Calculated properties

| crystal | system | theory | remark | O 1s binding energy shift without final-state effects, relative to the O average in the defect-free film [eV] | O 1s binding energy shift without final-state effects, relative to the same atom in the absence of the defect [eV] |
|---|---|---|---|---|---|
| amorphous multicomponent oxide with In, Ga and Zn cations in a mole ratio of 1:3:6 | O atom (bonded to 1 In and 3 Zn; 3.45 Å from the defect) at interstitial H (charge -1; as H on metal; nearest metals Ga at 1.7 Å, Zn at 1.8 Å, Ga at 2.2 Å, Ga at 2.6 Å and In at 3.5 Å) | DFT (r2SCAN) | not checked against measurements; a learned potential made the glass; usually not the lowest form at this charge; without the cell's charged background, about 0.2 eV higher per unit of positive charge; with the core hole its sign may differ | -0.04 | -0.07 |
| low-density amorphous structure of InGaZnO4 at 5.53 grams per cubic centimetre | O atom (bonded to 1 Ga and 3 Zn; 3.79 Å from the defect) at interstitial H (charge -1; as a hydroxyl; nearest metals In at 2.5 Å, Ga at 2.5 Å, Ga at 2.6 Å, Zn at 2.6 Å and In at 3.1 Å) | DFT (r2SCAN) | not checked against measurements; a learned potential made the glass; metals trap two of the electrons, and in HSE06 such forms are almost never as stable as charge +1; includes a lasting rearrangement of the glass; without the cell's charged background, about 0.2 eV higher per unit of positive charge; with the core hole its sign may differ | -0.08 | -0.03 |
| non-crystalline Ga2O3 | O atom (bonded to 3 Ga; 2.78 Å from the defect) at an O vacancy holding one H (charge +1; as H on metal; the missing O was bonded to 3 Ga; nearest metals Ga at 1.8 Å, Ga at 2.0 Å, Ga at 2.3 Å, Ga at 3.1 Å and Ga at 3.2 Å) | DFT (r2SCAN) | not checked against measurements; a learned potential made the glass; without the cell's charged background, about 0.2 eV higher per unit of positive charge; with the core hole its sign may differ | 0.09 | -0.64 |
| amorphous In-Ga-Zn oxide (In:Ga:Zn = 2:1:1) | O atom (bonded to 1 In, 1 Ga and 1 Zn; 3.68 Å from the defect) at an O vacancy holding two H (charge +2; as one H on metal and a hydroxyl; the missing O was bonded to 1 In, 1 Ga and 2 Zn; nearest metals In at 1.8 Å, Zn at 2.0 Å, Zn at 2.2 Å, Ga at 2.4 Å and Zn at 3.6 Å) | DFT (r2SCAN) | not checked against measurements; a learned potential made the glass; without the cell's charged background, about 0.2 eV higher per unit of positive charge; with the core hole its sign may differ | -0.24 | 0.06 |
| amorphous indium zinc oxide with an atomic In:Zn ratio of 5:1 | O atom (bonded to 3 In; 2.25 Å from the defect) at interstitial H (charge -1; as a hydroxyl; nearest metals In at 2.4 Å, In at 2.7 Å, In at 2.7 Å, In at 2.7 Å and In at 2.8 Å) | DFT (r2SCAN) | not checked against measurements; a learned potential made the glass; it may ionize in a larger cell; metals trap two of the electrons, and in HSE06 such forms are almost never as stable as charge +1; without the cell's charged background, about 0.2 eV higher per unit of positive charge; with the core hole its sign may differ | -0.22 | -0.17 |
| amorphous multicomponent oxide with In, Ga and Zn cations in a mole ratio of 1:2:1 | O atom (bonded to 1 In, 1 Ga and 1 Zn; 3.50 Å from the defect) at interstitial H (charge -1; as a hydroxyl; nearest metals Zn at 2.5 Å, Zn at 2.5 Å, Zn at 2.5 Å, Ga at 3.2 Å and Ga at 3.2 Å) | DFT (r2SCAN) | not checked against measurements; a learned potential made the glass; metals trap two of the electrons, and in HSE06 such forms are almost never as stable as charge +1; includes a lasting rearrangement of the glass; without the cell's charged background, about 0.2 eV higher per unit of positive charge; with the core hole its sign may differ | 0.31 | 0.18 |
| amorphous In-Ga oxide (In:Ga = 3:1) | O atom (bonded to 3 In; 2.87 Å from the defect) at an O vacancy holding two H (charge 0; as two H on metals; the missing O was bonded to 1 In and 2 Ga; nearest metals Ga at 1.8 Å, In at 2.2 Å, Ga at 2.5 Å, Ga at 2.9 Å and Ga at 3.5 Å) | DFT (r2SCAN) | not checked against measurements; a learned potential made the glass; with the core hole its sign may differ | -0.27 | 0.02 |
| amorphous multicomponent oxide with In, Ga and Zn cations in a mole ratio of 4:1:1 | O atom (bonded to 4 In; 3.12 Å from the defect) at an O vacancy holding one H (charge -1; as H on metal; the missing O was bonded to 4 In; nearest metals Ga at 1.7 Å, In at 1.7 Å, In at 1.8 Å, In at 3.2 Å and Zn at 3.6 Å) | DFT (r2SCAN) | not checked against measurements; a learned potential made the glass; it may ionize in a larger cell; metals trap two of the electrons, and in HSE06 such forms are almost never as stable as charge +1; without the cell's charged background, about 0.2 eV higher per unit of positive charge; with the core hole its sign may differ | 0.15 | 0.28 |
| amorphous In-Ga-Zn oxide (In:Ga:Zn = 2:2:1) | O atom (bonded to 2 In, 1 Ga and 1 Zn; 3.48 Å from the defect) at interstitial H (charge -1; as H on metal; nearest metals Ga at 1.6 Å, In at 1.9 Å, Ga at 2.7 Å, Zn at 3.1 Å and Ga at 3.2 Å) | DFT (r2SCAN) | not checked against measurements; a learned potential made the glass; usually not the lowest form at this charge; without the cell's charged background, about 0.2 eV higher per unit of positive charge; with the core hole its sign may differ | 0.14 | -0.07 |
| amorphous multicomponent oxide with In, Ga and Zn cations in a mole ratio of 10:1:1 | O atom (bonded to 4 In; 4.00 Å from the defect) at interstitial H (charge -1; as H on metal; nearest metals In at 2.0 Å, In at 2.0 Å, In at 2.5 Å, In at 3.0 Å and Zn at 3.1 Å) | DFT (r2SCAN) | not checked against measurements; a learned potential made the glass; usually not the lowest form at this charge; without the cell's charged background, about 0.2 eV higher per unit of positive charge; with the core hole its sign may differ | -0.32 | -0.01 |
| amorphous multicomponent oxide with In, Ga and Zn cations in a mole ratio of 5:1:6 | O atom (bonded to 1 In and 3 Zn; to 1 In and 2 Zn without the defect; 3.70 Å from the defect) at interstitial H (charge -1; as a hydroxyl; nearest metals Zn at 2.4 Å, Zn at 2.5 Å, In at 2.7 Å, Zn at 2.9 Å and Zn at 3.3 Å) | DFT (r2SCAN) | not checked against measurements; a learned potential made the glass; it may ionize in a larger cell; metals trap two of the electrons, and in HSE06 such forms are almost never as stable as charge +1; without the cell's charged background, about 0.2 eV higher per unit of positive charge; with the core hole its sign may differ | 0.27 | 0.03 |
| amorphous multicomponent oxide with In, Ga and Zn cations in a mole ratio of 4:2:3 | O atom (bonded to 2 In and 2 Zn; 2.88 Å from the defect) at an O vacancy (charge 0; the missing O was bonded to 3 In and 1 Zn; nearest metals In at 1.9 Å, In at 2.2 Å, Zn at 2.3 Å, In at 2.3 Å and Zn at 3.2 Å) | DFT (r2SCAN) | not checked against measurements; a learned potential made the glass; it may ionize in a larger cell; with the core hole its sign may differ | 0.42 | 0.07 |
| amorphous multicomponent oxide with In, Ga and Zn cations in a mole ratio of 1:1:2 | O atom (bonded to 1 Ga and 2 Zn; 3.40 Å from the defect) at an O vacancy (charge +2; the missing O was bonded to 2 In and 2 Zn; nearest metals Zn at 2.1 Å, In at 2.1 Å, In at 2.5 Å, Zn at 2.7 Å and Zn at 3.3 Å) | DFT (r2SCAN) | not checked against measurements; a learned potential made the glass; without the cell's charged background, about 0.2 eV higher per unit of positive charge; with the core hole its sign may differ | -0.16 | 0.12 |
| amorphous indium zinc oxide with an atomic In:Zn ratio of 1:3 | O atom (bonded to 2 In and 2 Zn; 2.88 Å from the defect) at an O vacancy holding one H (charge +1; as H on metal; the missing O was bonded to 2 In and 1 Zn; nearest metals Zn at 1.8 Å, In at 2.1 Å, Zn at 2.7 Å, In at 2.7 Å and Zn at 2.9 Å) | DFT (r2SCAN) | not checked against measurements; a learned potential made the glass; includes a lasting rearrangement of the glass; without the cell's charged background, about 0.2 eV higher per unit of positive charge; with the core hole its sign may differ | 0.04 | 0.15 |
| amorphous gallium zinc oxide with an atomic Ga:Zn ratio of 1:5 | O atom (bonded to 1 Ga and 2 Zn; 3.13 Å from the defect) at an O vacancy (charge +2; the missing O was bonded to 1 Ga and 2 Zn; nearest metals Zn at 2.3 Å, Zn at 2.6 Å, Zn at 2.7 Å, Zn at 2.7 Å and Ga at 3.1 Å) | DFT (r2SCAN) | not checked against measurements; a learned potential made the glass; includes a lasting rearrangement of the glass; without the cell's charged background, about 0.2 eV higher per unit of positive charge; with the core hole its sign may differ | -0.17 | 0.46 |
| amorphous In-Ga-Zn oxide (In:Ga:Zn = 1:3:2) | O atom (bonded to 2 In and 1 Ga; to 1 In and 2 Ga without the defect; 3.01 Å from the defect) at an O vacancy holding one H (charge -1; as H on metal; the missing O was bonded to 3 Ga and 1 Zn; nearest metals Ga at 2.0 Å, Ga at 2.2 Å, Ga at 2.4 Å, Zn at 2.4 Å and Ga at 3.0 Å) | DFT (r2SCAN) | not checked against measurements; a learned potential made the glass; it may ionize in a larger cell; metals trap two of the electrons, and in HSE06 such forms are almost never as stable as charge +1; includes a lasting rearrangement of the glass; without the cell's charged background, about 0.2 eV higher per unit of positive charge; with the core hole its sign may differ | -0.05 | -0.03 |
| amorphous indium gallium oxide with an atomic In:Ga ratio of 1:1 | O atom (bonded to 4 In; 3.39 Å from the defect) at an O vacancy (charge +2; the missing O was bonded to 2 In and 1 Ga; nearest metals In at 2.1 Å, Ga at 2.5 Å, In at 2.6 Å, In at 3.2 Å and In at 3.3 Å) | DFT (r2SCAN) | not checked against measurements; a learned potential made the glass; includes a lasting rearrangement of the glass; without the cell's charged background, about 0.2 eV higher per unit of positive charge; with the core hole its sign may differ | 0.20 | -0.04 |
| amorphous multicomponent oxide with In, Ga and Zn cations in a mole ratio of 2:3:1 | O atom (bonded to 3 Ga and 1 Zn; 2.66 Å from the defect) at interstitial H (charge -1; as H on metal; nearest metals Zn at 1.6 Å, Ga at 2.6 Å, Ga at 2.7 Å, Ga at 3.1 Å and Ga at 3.1 Å) | DFT (r2SCAN) | not checked against measurements; a learned potential made the glass; usually not the lowest form at this charge; without the cell's charged background, about 0.2 eV higher per unit of positive charge; with the core hole its sign may differ | -0.13 | -0.51 |